DFT results

We ran r2SCAN on HSE06 geometries on Co on Sn's site in rutile SnO2 (P42/mnm) (charge 0, spin 1/2, about D2h symmetry, nucleus: Sn with 6 O at 2.06 to 2.07 Å, 5.74 Å from the atom with the most spin, mean of 8 alike) (remark: the isotropic part lacks core polarization) and found that its isotropic ¹¹⁹Sn hyperfine coupling a is -0.92 MHz and its axial ¹¹⁹Sn hyperfine coupling b (A∥ = a + 2b) is -0.11 MHz.